## aminated monoclinic HfO2(001) with surface densities of 3.8 bridging NH2/nm² and 3.8 bridging OH/nm², band of the antisymmetric N-H stretch of weakly hydrogen-bonded NH2 bonded to two Hf (2 modes per cell) at the reacting site after the step N-H* + HfCl4 → N-HfCl3* + HCl, cell area 1.1 nm²
rev-vdW-DF2 results
remark: not checked against measurements; the product may have lower forms
infrared intensity (per cell, field normal to the surface): 0.2 km/mol

## amorphous SiO2 surface with 4.1 OH groups per nm², band of the antisymmetric deformation of CH3 bonded to C (mixed with the scissor of CH2 bonded to C and N; 3 modes per cell) at the reacting site after the step (O)2Hf(NEtMe)2* + H2O → (O)2Hf(NEtMe)(OH)* + HNEtMe (earlier: Hf(NEtMe)4 binds at O-H and loses NEtMe as HNEtMe, then the grafted group loses NEtMe as HNEtMe to another O-H), cell area 1.5 nm²
r2SCAN+rVV10 results
remark: not checked against measurements; one small patch, and a learned potential made the glass; the product may have lower forms
infrared intensity (per cell, field normal to the surface): 6.6 km/mol

## bare Ru(0001), band of the C-C stretch of CH bonded to two C and Co (mixed with the bend of CH bonded to two C and Co; the higher in wavenumber of 2 such; 2 modes per cell) at the reacting site after the step CoCp(CO)2 → Co(C5H5)(CO)* + CO*, 1.0 nm² cell
DFT (PBEsol) results
remark: not checked against measurements; the product may have lower forms
infrared intensity (per cell, field normal to the surface): 0.0 km/mol

## amorphous InGaZnO4 surface with 6.9 OH groups per nm², band of the Si-O stretch of O bonded to Ga and Si (one mode per cell) at the reacting site after the step O-H* + Si(OEt)4 → O-Si(OEt)3* + EtOH, cell area 1.2 nm²
DFT (PBEsol) results
remark: not checked against measurements; one small patch, and a learned potential made the glass; the product may have lower forms; rough, from few k-points
infrared intensity (per cell, summed over both in-plane directions): 12 km/mol

## β-Si3N4(0001) with 6.0 NH2 and 6.0 NH per nm², band of the Mo-N stretch of NH2 bonded to Mo (one mode per cell) at the reacting site after the step N-MoF5* + NH3 → N-MoF4(NH2)* + HF (earlier: MoF6 binds at N-H and loses F as HF; one surface proton had also moved), 1.5 nm² cell
DFT (PBEsol) results
remark: not checked against measurements; the product may have lower forms
infrared intensity (per cell, field normal to the surface): 29 km/mol

## hydroxylated α-Al2O3(0001), with 15.3 bridging OH per nm², band of the symmetric Hf-O stretch of O bonded to C and Hf (mixed with the motion of the slab's own bonds; one mode per cell) at the reacting site after the step O-H* + Hf(OMe)4 → O-Hf(OMe)3* + MeOH, 1.4 nm² cell
rev-vdW-DF2 results
remark: not checked against measurements; the product may have lower forms; less sure, as it couples to atoms that were held
infrared intensity (per cell, field normal to the surface): 1.0 km/mol

## bare Rh(111), band of the C-O stretch of CO bonded to three Rh (one mode per cell) at the reacting site after the step Ni(CO)4 → Ni(CO)3* + CO*, 1.0 nm² cell
r2SCAN+rVV10 results
remark: not checked against measurements; the product may have lower forms
infrared intensity (per cell, field normal to the surface): 41 km/mol

## H-terminated Si(001)-(2×1), band of the Ge-B stretch of BH2 bonded to two Ge (mixed with the skeletal bend at GeH bonded to B, Ge and two Si; the higher in wavenumber of 2 such; one mode per cell) at the reacting site after the step BH3(g) + H* → BH2* + H2(g) (at a surface Ge atom next to Ge), cell area 2.4 nm²
r2SCAN+rVV10 results
remark: not checked against measurements; the product may have lower forms
infrared intensity (per cell, field normal to the surface): 0.3 km/mol

## bare Mo(110), band of the symmetric Mo-C stretch of C bonded to three Mo and O (one mode per cell) at the reacting site after the step CoCp(CO)2 → Co(C5H5)(CO)* + CO*, 1.1 nm² cell
DFT (PBEsol) results
remark: not checked against measurements; the product may have lower forms
infrared intensity (per cell, field normal to the surface): 0.0 km/mol

## InP(110) (bare), band of the antisymmetric Mo-O stretch of O bonded to In and Mo (one mode per cell) at the reacting site after the step MoO2Cl2 → MoO2Cl* + Cl*, cell area 1.5 nm²
rev-vdW-DF2 results
remark: not checked against measurements; the product may have lower forms
infrared intensity (per cell, field normal to the surface): 0.0 km/mol